Calculated properties

Calculations on tetragonal V₂MoSi₂ [P4/mbm] with DFT-r2SCAN yield a formation energy per atom of -0.46 eV/atom.